Formula; Space group; Case; Theory; Result; measured
ZnHfN₂; P3m1, #156; -; r2SCAN; "density 9.37 g cm⁻³; E_hull (compound itself excluded from the hull) -69 meV atom⁻¹; atomization energy per atom 5.53 eV atom⁻¹"; -
g-C3N4; P-6m2; no spin; r2SCAN; "density 2.39 g cm⁻³; atomization energy per atom 5.65 eV atom⁻¹"; C3N4 (cubic (c-C3N4), primitive): density = 2.62 g/cm³ (X-ray density, recovered to ambient, X-ray diffraction)
Cu₈TiSn₃S₁₂; P1, #1; -; B3LYP; "density 4.25 g cm⁻³; E_hull (compound itself excluded from the hull) 8 meV atom⁻¹"; -
Sc4C5; Pbam; -; r2SCAN+rVV10; "density 3.47 g cm⁻³; E_hull (compound itself excluded from the hull) 22 meV atom⁻¹; atomization energy per atom 6.72 eV atom⁻¹; electronic density of states at the Fermi level N(EF) 0.31 per eV per atom"; -
Ba₂ThO₄; Pbca, #61; -; r2SCAN; "density 6.77 g cm⁻³; E_hull (compound itself excluded from the hull) 27 meV atom⁻¹; atomization energy per atom 6.43 eV atom⁻¹"; -
Mg₃Co₂O₇; P2/c, #13; -; r2SCAN; "density 4.43 g cm⁻³; E_hull (compound itself excluded from the hull) 181 meV atom⁻¹; atomization energy per atom 4.76 eV atom⁻¹"; -
Sr₈Co₈O₂₃; I4/mmm, #139; -; r2SCAN; "density 5.73 g cm⁻³; E_hull (compound itself excluded from the hull) 80 meV atom⁻¹; atomization energy per atom 5.01 eV atom⁻¹; electronic density of states at the Fermi level N(EF) 0.15 per eV per atom"; -
SrAl₂Ge₂; P3̄m1, #164; -; r2SCAN; "density 4.13 g cm⁻³; E_hull (compound itself excluded from the hull) -122 meV atom⁻¹; atomization energy per atom 3.84 eV atom⁻¹; electronic density of states at the Fermi level N(EF) 0.05 per eV per atom"; -
BaMg2S3; Immm; -; r2SCAN; "density 3.38 g cm⁻³; E_hull (compound itself excluded from the hull) 22 meV atom⁻¹; atomization energy per atom 4.28 eV atom⁻¹"; -
CsBS₂; Immm, #71; -; r2SCAN; "density 2.75 g cm⁻³; E_hull (compound itself excluded from the hull) 51 meV atom⁻¹; atomization energy per atom 4.17 eV atom⁻¹"; -
YZrRu₂; P4/mmm, #123; -; r2SCAN; "density 8.63 g cm⁻³; E_hull (compound itself excluded from the hull) -2 meV atom⁻¹; atomization energy per atom 6.15 eV atom⁻¹; electronic density of states at the Fermi level N(EF) 0.38 per eV per atom"; -
TbFeO3; Pnma; -; HSE06; "density 7.73 g cm⁻³; E_hull (compound itself excluded from the hull) 2 meV atom⁻¹"; density = 7.66 g/cm³ (orthorhombic perovskite)
NiIrIn; C2/m, #12; -; r2SCAN; "density 13.60 g cm⁻³; E_hull (compound itself excluded from the hull) 119 meV atom⁻¹; atomization energy per atom 4.74 eV atom⁻¹; electronic density of states at the Fermi level N(EF) 0.62 per eV per atom"; -
Sc3CP; Cmcm; -; r2SCAN; "density 3.55 g cm⁻³; E_hull (compound itself excluded from the hull) -9 meV atom⁻¹; atomization energy per atom 5.67 eV atom⁻¹; electronic density of states at the Fermi level N(EF) 0.52 per eV per atom"; -
Sc3Ga2Ge3; Cmcm; -; r2SCAN; "density 5.59 g cm⁻³; E_hull (compound itself excluded from the hull) 67 meV atom⁻¹; atomization energy per atom 4.30 eV atom⁻¹; electronic density of states at the Fermi level N(EF) 0.35 per eV per atom"; -
Rb2HgSnSe4; I-42m; -; r2SCAN+rVV10; "density 5.58 g cm⁻³; E_hull (compound itself excluded from the hull) -22 meV atom⁻¹; atomization energy per atom 2.97 eV atom⁻¹"; -